DFT results

## Ag$_6$GeCrS$_8$ in Pm, biaxially strained by -1% in the (010) plane
PET-OMAD-S (machine-learned potential) results
elastic strain energy: 1.056 meV/atom
mean in-plane stress (negative in compression): -0.817 GPa

## sodium indate (NaInO$_2$) in R$\bar{3}$m, (0001) in-plane biaxial strain of +2.4%, no out-of-plane cell relaxation
DFT-PBE results
elastic strain energy: 11.66 meV/atom
mean in-plane stress (negative in compression): 5.965 GPa